Calculated properties

With GGA-PBEsol, we obtain for a substitutional O impurity at the N site (site 2 of 5) in C₃N₅Zr₈ (space group Cm) (10% O) an electronic DOS in a window of about ±0.4 eV centered on the Fermi energy of 0.274 states/eV per atom.